compound  symmetry  method  remark  Pugh ratio (K/G)  longitudinal sound velocity v_L [km s⁻¹]  transverse sound velocity [km s⁻¹]  mean sound speed [km s⁻¹]  Debye temperature T_D [K]  minimum lattice thermal conductivity [W/(m·K)]
monoclinic BiS2  P21, no. 4  r2SCAN+rVV10  -  1.79  3.29  1.86  2.07  214  0.47
cubic CaLaAgIn  F-43m, no. 216  r2SCAN  metallic, and in good metals electrons carry most of the heat  2.61  3.49  1.75  1.97  192  0.42
CaZn3Al  I4mm  r2SCAN  metallic, and in good metals electrons carry most of the heat  2.34  4.60  2.40  2.69  300  0.73
cubic V6IrPd  Pm-3, no. 200  r2SCAN  metallic, and in good metals electrons carry most of the heat  2.17  6.38  3.41  3.81  476  1.3